According to transition-state theory on rev-vdW-DF2//r²SCAN+rVV10, tricarbonyl(cycloheptatriene)molybdenum adsorbed on a full inhibitor layer of acetylacetone (enol) (bound by Hacac + OH* → C5H7O2* + H2O; 3.6 per nm²), less one molecule per cell, on amorphous Al2O3 with 7.2 OH per nm² (1.11 nm² cell, gas at 10 Pa) (remark: not checked against measurements; one patch of a glass that a learned potential made; the slab has a lower form; with estimated vibrations) has a log10(equilibrium coverage) of the molecularly adsorbed species at 250 °C, as a fraction of sites and with reactions neglected of -8.9.
At the RPBE//rev-vdW-DF2 level, the surface reaction NHN_ads → N2_ads + H_ads on single-crystal Ru(0001) shows an activation energy from the adsorbed reactant of 0.95 eV.
At the DFT-r2SCAN level, an O atom (bonded to 1 Ga and 2 Zn; 3.50 Å from the defect) at an O vacancy holding one H (charge -1; as H on metal; the missing O was bonded to 1 Ga and 2 Zn; nearest metals Ga at 1.8 Å, Zn at 2.3 Å, Zn at 2.7 Å, In at 3.1 Å and Ga at 3.8 Å) in low-density non-crystalline InGaZnO4 (mass density 4.75 g/cm³) (remark: such values missed their lab check; a learned potential made the glass; metals trap two of the electrons, and in HSE06 such forms are almost never as stable as charge +1) shows a ¹⁷O quadrupolar coupling constant C_Q of 4.73 MHz and a ηQ of 0.66.
According to PW6B95-D3(BJ)//ωB97X-D3(BJ), the homogeneous gas reaction in which Al(C2H5)3 and SiH2Cl2 swap ligands to yield Al(C2H5)2Cl and SiH2ClCH2CH3 (remark: not checked against measurements) has a 298 K activation enthalpy for the singlet channel measured from the separated-reactant asymptote of 30.4 kJ/mol.